Within DFT-HSE06, Cd6ZnS2Se5 in R3m is found to have a calculated widest gap near the Fermi level of 1.600 eV and a calculated gap between filled and empty levels of 1.600 eV.
Within DFT-r2SCAN, a film with its surfaces parallel to the (110) planes of HfAu2Zn (roughly 9 Å in thickness, outermost Hf sites occupied by Sc) (remark: doubtful) is found to have a density of states within about 0.2 eV of the Fermi level of 0.553 states/eV per atom.
Within DFT-r2SCAN, a neutral Rb vacancy (site 1 of 2) in RbTe in P-62m, hexagonal (supercell of 36 atoms) is found to have a mean outward shift of the defect site's first shell of neighbours of 0.122 Å and a largest shift of a host atom of 0.207 Å.
A neutral Ni vacancy (site 1 of 4) in PtNi4CuAl6 in P4mm (24-atom cell, from the pure elements) was studied in DFT-PBEsol, where its formation energy equals 1.2 eV.
Within SevenNet-0 (machine-learned potential), the (110) surface of HfRhNiSn in F-43m (4.5 Å film) is found to have a surface energy of 1.0 J/m².
Within DFT-HSE06, ordered In0.5Al0.5N in Pm, monoclinic is found to have a calculated widest gap near the Fermi level of 2.237 eV and a calculated gap between filled and empty levels of 2.237 eV. In experiments on In0.5Al0.5N (alloy, wurtzite, P63mc), the optical gap is 2.56 eV (film, sputtered on sapphire, degenerate n-type 10^20-10^21 cm-3, Burstein-Moss shifted).
La replacing Ti (14-fold site) in Ti2Ni in Fd-3m, cubic (1/16 substitution) was studied in r2SCAN+rVV10, where its substitution energy equals 1.9 eV.
Within HISS, the (010) surface plane of HfCo6Ga5 in Cmmm, orthorhombic (18.3-Å-thick slab) (remark: doubtful: it includes the strain energy of another functional's geometry) is found to have a surface energy of 0.3 J/m².
Cl replacing Br in CuAs7PS7Br in P2_1/c, monoclinic (1/4 substitution) was studied in rVV10, where its substitution energy equals -0.3 eV.
Within r2SCAN+D4+SOC, ordered AgZnAl0.75Ga0.25Te3 in P1, triclinic (remark: doubtful: it includes the strain energy of another functional's geometry) is found to have a formation energy of -0.4 eV per atom.
A film with its surfaces parallel to the (311) planes of Ag (roughly 10 Å in thickness, outermost Ag sites occupied by Pd) was studied in DFT-HSE06, where its density of states within about 0.2 eV of the Fermi level equals 0.265 states/eV per atom.
The (001) surface of Sn3AsTe2 in C2/m (19.7 Å film) was studied in DFT-HSE06, where its calculated band gap equals 0.0 eV.
The (010) surface of Lu2S2Te in Immm (5.2 Å film) was studied in DFT-HSE06, where its calculated band gap equals 3.3 eV.
A sheet of SbSeCl in R-3m (1 layer) was studied in PBEsol+D3(BJ), where its calculated smallest direct gap equals 1.674 eV.
Within HSE03, the (110) surface plane of MgFe4Rh5 in P4/mmm, tetragonal (6.3-Å-thick slab) is found to have a work function of 4.5 eV.
The (10-10) surface plane of Rb2NaP in P6_3/mmc, hexagonal (9.1-Å-thick slab) was studied in DFT-r2SCAN, where its mean distance to the nearest neighbour equals 2.992 Å, its distance between the film's outermost nuclei equals 8.850 Å and its shortest distance between two atoms equals 2.661 Å.